Compound  System  Theory  Remark  Result
otherwise H-covered Si(001)-2×1 with rebonded SB steps  reaction GeCl4(g) → GeCl3* + Cl* (dissociative adsorption) at two neighbouring rebonded atoms at a step's foot (bare Si and bare Si), 4.73 nm² cell  r²SCAN+rVV10  -  ZPE(TS) − ZPE(adsorbed state) -0.01 eV; zero-point energy correction to the transition-state energy relative to the separated reactants 0.00 eV; ΔE$_{ZPE}$ of adsorption, prior to reaction 0.01 eV; difference in zero-point energy between the product and the separated reactants (product minus reactants) 0.03 eV
amorphous SiO$_{2}$ with an OH coverage of 4.1 nm⁻²  etch step (*O)2SiF2 + HF(g) + H2O(g) → (*O)SiF3 + *OH + H2O(g) (HF breaking the Si-O back bond, with H2O as the proton's relay; once the site has reacted with 1 HF), 1.45 nm² cell, Si site starting with 1.57 and 1.57 Å bonds to F and 1.61 and 1.61 Å bonds to O  r²SCAN+rVV10  one patch of a glass that a learned potential made; one site of one small amorphous model; the surface is metastable, as it has a lower form  ΔE$_{ZPE}$ for the barrier measured from the adsorbed state -0.04 eV; zero-point energy correction to the transition-state energy, relative to the separated reactants 0.15 eV; ΔZPE for co-adsorbing both reactant molecules prior to reaction 0.19 eV; change in zero-point energy from the separated reactants to the separated products 0.10 eV